According to r2SCAN meta-GGA, the (011) surface of MgTiTa2N4 [Pmma] has a surface energy of 2.3 J/m2.

According to r2SCAN meta-GGA, the (010) surface of LaThCo4B4 (lanthanum thorium cobalt boride) [F222, No. 22] (no spin) has a surface energy of 1.9 J/m2.

At the r2SCAN meta-GGA level, the (0001) surface of PaOs3B (protactinium osmium boride) [P63/mmc, No. 194] shows a surface energy of 2.2 J/m2.

According to r2SCAN meta-GGA, the (001) surface of Na2Ti2NbTe5 (sodium titanium niobium telluride) [Pmm2, No. 25] has a surface energy of 0.5 J/m2.

At the r2SCAN meta-GGA level, the (110) surface of NaSbF6 [Fm-3m] shows a surface energy of 0.2 J/m2.

At the r2SCAN meta-GGA level, the (100) surface of Mn-Cu-Sn compound MnCu4Sn [F-43m, No. 216] shows a surface energy of 1.4 J/m2.

At the r2SCAN meta-GGA level, the (112) surface of Th-Co-Pd-In compound Th4CoPd14In [C2/m, No. 12] shows a surface energy of 1.6 J/m2.

According to r2SCAN meta-GGA, the (0001) surface of Fe6ZnAlC2 (iron zinc aluminum carbide) [R-3m, No. 166] has a surface energy of 2.3 J/m2.

According to r2SCAN meta-GGA, the (101) surface of Nb10V14GaSn7H2 [Pmmm, No. 47] has a surface energy of 1.9 J/m2.

According to r2SCAN meta-GGA, the (101) surface of chalcopyrite ZnGeP2 [I-42d] has a surface energy of 0.9 J/m2.

At the r²SCAN+rVV10 level, the (100) surface of C30H10O2N10S12 [P-1, No. 2] shows a surface energy of 0.2 J/m2.

According to r2SCAN meta-GGA, the (001) surface of CoTiN (cobalt titanium nitride) [P4/nmm, No. 129] has a surface energy of 1.4 J/m2.